Sn$_{3}$PbS$_{8}$ in R$\bar{3}$, No. 148 was studied in r²SCAN (remark: doubtful: the cell and its end members may not have kept one structure), where its energy of mixing from PbS2 and SnS2 in the Pa-3 structure equals -0.612 meV/atom.